At the r²SCAN with HSE06 band edges level, Bi on Hf's site in monoclinic HfO2 (space group P21/c) (remark: a charge may not be stable; this method missed its lab check on levels) shows a ZPL of the conduction-band-to-defect transition (initial charge state 0) of 3.77 eV, a reorganization energy for electron capture by the q = 0 defect of 0.75 eV, an avg. phonon energy (e⁻ capture at q = 0) of 74 meV, a Huang–Rhys factor S (lower bound, electron capture, q = 0) of 10.2, a classical NMP barrier (e⁻ capture, initial charge state 0) of 3.02 eV and an emission bandwidth at 300 K for electron capture by a center of charge 0 of 0.59 eV. At the r²SCAN+rVV10//rev-vdW-DF2 level, Sc(CH3NC(CH3)NCH2)(Me-amd) adsorbed on Al/Sc-terminated Al3Sc(111) (Me-amd: N,N'-dimethylacetamidinate) (remark: the same calculation in rev-vdW-DF2 missed its lab check) shows an energy of formation from Sc(s), CH₄(g), NH₃(g) and H₂(g) of 5.70 eV. According to scalar-relativistic r²SCAN, the Li–Os pair (neutral atoms, isolated) (pair potential normalized to the Coulomb repulsion of the bare nuclei, lowest electronic state obtained) (remark: not checked against measurements) has a screening function at r = 0.4 Å of 0.0865, a screening function at r = 0.45 Å of 0.0696, a screening function at r = 0.5 Å of 0.0564 and a screening function at r = 0.6 Å of 0.0378. According to r2SCAN, Sb substituting for Si at the Lomer dislocation in Si (space group Fd3̄m) (Burgers vector 1/2⟨110⟩, line along ⟨110⟩, glide plane (001), core structure: 5/7 ring, one defect per 15.4 Å of line) (remark: the crystal between the cell's cores is strongly sheared) has a nearest-neighbour distance of Sb in the bulk, charge state +1 of 2.56 Å and a Löwdin charge of Sb in the bulk, charge state +1 of 0.34 e. At the r²SCAN+rVV10 level, monoclinic P21/c Hf₀.₅Zr₀.₅O₂ with 6.25% cation-site Eu doping and 1.56% of O sites vacant for charge compensation (fully relaxed Hf₁₅Zr₁₅Eu₂O₆₃ supercell, one special quasi-random structure) shows an average dynamical charge of Eu, Born (transverse) of 4.00 e, an average dynamical charge of Hf, Born (transverse) of 5.18 e, an average dynamical charge of Zr, Born (transverse) of 5.20 e and an average dynamical charge of O, Born (transverse) of -2.60 e. According to LAK with a full core hole on r²SCAN geometries, an O atom (neighbours Ga at 1.88 Å (which has 4 O), Ga at 1.92 Å (5 O), In at 2.11 Å (4 O); 3.41 Å from the defect) at an O vacancy (charge 0; the missing O was bonded to 2 In and 2 Zn; nearest metals In at 1.8 Å, In at 2.2 Å, Zn at 2.5 Å and Zn at 2.6 Å) in InGaZnO₄ in a low-density amorphous state at 5.24 g/cm³ (1 eV broadening applied, energy calibrant: measured ZnO peak) (remark: not checked against measurements; a learned potential made the glass) has a maximum cross-section σ_max of the 1st of 5 O K-edge absorption peaks of 0.36 Mb, a σ_peak (O K-edge, 2nd of 5 peaks) of 1.03 Mb, a peak absorption cross section σ_peak at the oxygen K edge (3rd peak out of 5) of 0.92 Mb, an O K-edge NEXAFS peak height (absolute cross section, 4th of 5 peaks) of 0.65 Mb and an O K-edge NEXAFS peak height (absolute cross section, 5th of 5 peaks) of 0.40 Mb. At the scalar-relativistic r²SCAN level, the Na–Ru pair (neutral atoms, isolated) (lowest-energy state found, μ > 0 for Ru(δ+) polarity) shows a dipole moment with the atoms 0.2 Å apart of 0.70 D, a dipole moment with the atoms 0.25 Å apart of -1.56 D, a dipole moment with the atoms 0.3 Å apart of -1.24 D, a dipole moment with the atoms 0.35 Å apart of -0.55 D, a dipole moment with the atoms 0.4 Å apart of 0.02 D and a dipole moment with the atoms 0.45 Å apart of 1.30 D. At the r²SCAN + harmonic transition-state theory level, an O vacancy near the interface of Al2O3 on Al0.25Ga0.75N(0001) (1.1 Å into the amorphous Al2O3 from interface 1, the Ga face, (0001), of Al0.25Ga0.75N against Al2O3, total charge +1, reaction: H in the O vacancy → the vacancy + H on a nearby anion) (remark: one path at one site in one model; only H's modes are counted, with one too many at the saddle; no tunnelling; not checked against measurements) shows a deuterium kinetic isotope effect (k_H/k_D) on the forward rate constant at 125 °C of 0.4 and a deuterium kinetic isotope effect (k_H/k_D) on the forward rate constant at 400 °C of 0.6. According to ωB97M-V//ωB97X-D3(BJ), the gas-phase dissociation SiF2(NHtBu)⁺ → SiF2⁺ + NHtBu (remark: not checked against measurements) has an energy change on dissociation at 0 K of 6.03 eV. According to r²SCAN+rVV10, the reaction CH3Cl(g) → CH3* + Cl* (dissociative adsorption) at two neighbouring top atoms (bare Si and bare Si) on 4H-SiC(0001), otherwise H-terminated (0.98 nm² slab cell) (remark: this method missed its lab check on barriers; a spin crossing wasn't calculated; its electronic state is in doubt) has an energy of the transition state above the separated reactants of -0.07 eV. At the HSE06 ΔSCF on r²SCAN geometries level, the complex formed by a substitutional Ge impurity at the Si site and a substitutional O impurity at the N site in β-Si₃N₄ (space group P6₃/m) (charge +1, on the N site with 3 Si at 1.73 Å, atom: N with 2 Si at 1.73 to 1.74 Å and 1 Ge at 1.79 Å, 1.8 Å from the defect) (remark: such values missed their lab check) shows a N 1s core-level shift relative to the same site in the perfect crystal of 0.79 eV and a N 1s core-level binding energy shift relative to the average over N sites in the perfect crystal of 0.89 eV. At the transition-state theory on optB88-vdW//r²SCAN+rVV10 level, the reaction C-H* + RuO4 → C-(RuO4·H)* at a full inhibitor layer of butyl(dimethylamino)dimethylsilane (bound by SiMe2(nBu)(NMe2) + H* → SiC6H15* + C2H7N; 0.7 per nm²) on methylated amorphous SiO2 (a model of SiOCH), with 2.8 Si-CH3 and 1.4 OH per nm² (1.45 nm² cell, gas at 10 Pa) (remark: not checked against measurements; one patch of a glass that a learned potential made; the product can fall back, so it assumes a further step that takes 1 s; the slab may have a lower form; with estimated vibrations) shows a log10(r_net / s⁻¹) per site at 150 °C, competing reactions neglected of -8.9, a log10(r_net / s⁻¹) per site at 250 °C, competing reactions neglected of -7.9 and a log10(r_net / s⁻¹) per site at 350 °C, competing reactions neglected of -8.6. According to r²SCAN-D4//ωB97X-D3(BJ), the gas-phase ion-pair formation e⁻ + Rh(CO)(PMe3) → Rh(PMe3)⁻ + CO⁺ + e⁻ (remark: not checked against measurements) has a thermochemical onset at 0 K of 15.41 eV. According to transition-state theory on r²SCAN+rVV10, the reaction AcOH → C2H3O2* + H* (by C-H scission; AcOH = acetic acid) on bare (0001) face of cobalt (surface cell area 0.84 nm², p = 10 Pa) (remark: this method missed its lab check on sticking probabilities; with estimated vibrations) has a lg(A/s⁻¹) for the forward reaction of the adsorbed reactant, T = 250 °C of 12.6 and a log10 of the forward rate constant from the adsorbed state (s⁻¹) at 250 °C of 5.7. At the r2SCAN level, an O atom (bonded to 1 Ga and 3 Zn; 3.31 Å from the defect) at an O vacancy (charge +2; the missing O was bonded to 2 In and 1 Zn; nearest metals In at 2.1 Å, In at 2.4 Å, Zn at 2.7 Å, Ga at 3.1 Å and Zn at 3.4 Å) in a-In–Ga–Zn–O with cation ratio In:Ga:Zn = 2:1:2 (remark: such values missed their lab check; a learned potential made the glass) shows a ¹⁷O quadrupolar coupling constant C_Q of -1.35 MHz and a quadrupolar asymmetry of 0.89. At the r2SCAN level, S at the (11-21)[1-100] symmetric tilt grain boundary in hcp Ru (one solute atom per 0.84 nm²) (remark: only its sign was checked against measurements; the host has moments that may be an artifact) shows a Δ(2γ_int) per solute atom in the Rice-Wang model, solute in the as-cleaved position (negative = embrittling) of -2.75 eV and a change in the Griffith work of interfacial separation due to the solute (solute left at the site where cleavage finds it) of -0.53 J/m². According to one-shot HSE06 on r²SCAN+rVV10 orbitals and geometries, a freestanding anatase (I41/amd) TiO₂ (101) slab with 4 cation layers (bare slab subjected to a biaxial strain of +2%) (remark: not checked against measurements; these methods wrongly put other TiO2 phases below rutile) has an energy relative to the bulk rutile (P42/mnm) phase without strain of 134.1 meV per cation and an energy of the equally strained crystal that it was cut from relative to the bulk rutile (P42/mnm) phase without strain of -63.1 meV per cation. According to RPBE + a wind-force scattering model, the vacancy-mediated jump of one Pd solute atom into an adjacent vacant Ta site in Ta (space group Im3̄m) (migration path of 2.86 Å, initial-to-final site vector (0.5, 0.5, 0.5) in crystal coordinates) (remark: the same calculation in r2SCAN missed its lab check; its sign is often wrong in transition metals) has an electron-wind parameter K = ρZ_wind for I ∥ jump vector, counted negative when the wind drives the atom along the electron flow of 40 μΩ·cm. According to DD-r²SCAN, a substitutional Te impurity at the O site in monoclinic ZrO₂ (O site, CN = 3 (Zr), d_avg = 2.09 Å, M = 1 μB (q = +3), 0 μB (q = +2), metastable at q = +3) (remark: it has rearranged away from the named sites; one charge is never the lowest (negative U); such values missed their lab check) has a relaxation energy in charge state +3, from the equilibrium geometry of charge state +2 of 0.91 eV, a mean number of phonons emitted (Huang–Rhys factor) on relaxing in charge state +3 from the charge +2 geometry of 22, an energy of the effective phonon mode at charge +3, 1D configuration coordinate for the +3/+2 transition of 34 meV, a relaxation energy in charge state +2, from the equilibrium geometry of charge state +3 of 0.99 eV, a mean number of phonons emitted (Huang–Rhys factor) on relaxing in charge state +2 from the charge +3 geometry of 24 and an energy of the effective phonon mode at charge +2, 1D configuration coordinate for the +3/+2 transition of 35 meV. According to B3LYP-D4/C-PCM with no outer waters, [VO₂(C₄H₆O₆)(H₂O)₃]⁺ in aqueous solution (distorted octahedral, singlet, ligand bound by 1 carboxyl O, protonated at alcohol O ×2 and carboxyl O ×2; ligand, in any protonation state: L-tartrate) has an O–H bond length of the H with the most positive partial charge of 0.973 Å, a zero-point vibrational energy (ZPVE) of 522.1 kJ/mol and a vanadium coordination number (CN) of 6. According to transition-state theory on r²SCAN+rVV10, the reaction [C2H5O]* + Ru(tmm)(CO)3 → [C2H5O]Ru(tmm)(CO)2* + CO (Ru(tmm)(CO)3 = tricarbonyl(trimethylenemethane)ruthenium) at a full inhibitor layer of ethanol (bound by EtOH + OH* → C2H5O* + H2O; 5.4 per nm²), less one molecule per cell, on amorphous Al₂O₃ surface bearing 7.2 OH groups per nm² (surface cell area 1.11 nm², p = 10 Pa) (remark: not checked against measurements; a spectator ligand has slipped on or left its metal; from a constrained structure, not a true saddle; one patch of a glass that a learned potential made; the separated products may be too high; the slab has a lower form; the true top may be higher; with estimated vibrations) has a log10(r_net / s⁻¹) per site at 150 °C, competing reactions neglected of -20.7, a log10(r_net / s⁻¹) per site at 250 °C, competing reactions neglected of -17.1 and a log10(r_net / s⁻¹) per site at 350 °C, competing reactions neglected of -14.6. At the PBEsol (partly with r²SCAN force constants) + T-matrix and Boltzmann transport level, a substitutional Er impurity at the In site in zinc blende InAs (space group F4̄3m) (electrically neutral, 1x10^20 defects/cc) (remark: the same calculation in r2SCAN missed its lab check; the host's gap nearly or wholly closes in this functional) shows a κ_lat(200 K) of 15.9 W/mK, a κ_lat(400 K) of 8.69 W/mK and a κ_lat(600 K) of 5.87 W/mK. According to rev-vdW-DF2 on r²SCAN+rVV10 geometries, one HF molecule in a-SiCN:H (39 at.% H, Si₃₆N₂₂C₂₈H₅₄) (lowest-energy solute site in one amorphous cell, centred 1.89 Å from the nearest atom of the solute-free host, minimum solute–host separation r(H–N) = 1.34 Å) (remark: not checked against measurements; the glass is a bond-switching model; for the intact gas, which may also react with the glass) has an E(host + dissolved gas) − E(host) − E(free gas) of -0.67 eV. According to LDA, wurtzite-structure GaN ((0001) layer biaxially strained by -1%) (remark: the same calculation in r2SCAN+rVV10 missed its lab check) has an ε_∞ perpendicular to c of 5.56 and an electronic contribution-only relative permittivity ε_∞,33, 3 ∥ c of 5.82. At the rev-vdW-DF2 level, an ordered monolayer of the carboxylic acid C9H18O2 (R-COOH → RCOO* + ½ H2, R = octyl) on bare Mo(110) (3.58 molecules per nm², 1 per cell) (remark: not checked against measurements) shows a work function of the bare surface of 4.86 eV. At the HSE06 (partly with r²SCAN force constants) + T-matrix and Boltzmann transport level, a substitutional Zr impurity at the In site in c-In₂O₃ (C2 site of the In sublattice, net charge +1, 1x10^20 defects per cm^3, ignoring scattering by free electrons and holes) (remark: the same calculation in r2SCAN missed its lab check on dopants that give free carriers; the defect's scattering is probably a little low) shows a lattice thermal conductivity at 300 K with defect scattering from force-constant changes only of 12.5 W/mK. At the r²SCAN-D4/SMD//B3LYP-D4 with no outer waters level, the aqueous conversion of [Mn(NH3)(OH)(H2O)4]²⁺ (octahedral, quintet) to [Mn(NH3)(OH)(H2O)3]²⁺ (square pyramidal, quintet) (reaction balanced with liquid water) (remark: not checked against measurements) shows a ΔG° at 25 °C of 20.9 kJ/mol. According to r²SCAN-D4/SMD//B3LYP-D4, the aqueous cleavage of the Si-O bond of SiH-O at a corner of the cage Si4O6, whose other corners bear H (a cluster model of hydrogen silsesquioxane) by water (helped by H3PO4) (3 additional explicit H₂O, etchant at 1 mol L⁻¹, associative reaction path) (remark: this method missed its lab check) has a relative Gibbs energy of intermediate 3 (adduct, 25 °C, separated reactants = 0) of 35.1 kJ/mol, a Gibbs energy of the fourth transition state relative to the separated reactants (Si-O breaks and 3 H transfers, 25 °C) of 42.1 kJ/mol and a Gibbs free energy of the product complex relative to the separated reactants at 25 °C of -66.5 kJ/mol. According to B3LYP-D4/C-PCM, the wet chemical oxidation of the Si-Ge bond in SiGe (cluster model Si(OH)₃-GeH₃) by HO₂⁻ in water (with 3 extra water molecules treated explicitly, 1 mol L⁻¹ etchant, oxidation via a multistep mechanism) (remark: this method missed its lab check; ωB97M-V's barriers for Ge and SiGe are far above those from measured etch rates) has a ΔG(lower → upper point) at T = 25 °C using the barrier-determining pair from ωB97M-V of 42.4 kJ/mol. According to dielectric-dependent range-separated hybrid r²SCAN, Cu_Te defect in a free-standing 2H-MoTe₂ monolayer has a most stable charge state for E_F at midgap of 0.00 e, a maximum stable charge state of 1 e and a minimum stable charge state of -1 e. At the non-spin-polarized r²SCAN+rVV10//rev-vdW-DF2 in VASP level, the reaction Al(N(CH3)2)2Cl* → Al(N(CH3)2)Cl* + N(CH3)2* on RhAl(110) (remark: the same calculation in rev-vdW-DF2 missed its lab check; these minima needn't be the lowest) shows a forward E_b with the local minimum just ahead of the TS on the path as initial state of 0.704 eV and a reverse reaction barrier, E_b,rev, from the minimum reached by downhill relaxation from the TS to the product side of 0.589 eV. According to RPBE//rev-vdW-DF2, the reaction Al(CH3CH(CH2)CH3)2(CH3)* → Al(CH3CH(CH2)CH3)2* + CH3* on Al-terminated Al3Ti(110) (remark: this method puts whole depositions too far uphill) has a reaction energy relative to isolated adsorbed species, without coadsorbate interactions of -0.50 eV.